Boltzmann equation in r2SCAN+U run on YCu3Cr4O12 [Im-3], temperature: 900 finished: mean phonon Γ/ω at 900 K (r2SCAN+U BTE) = 3.28 %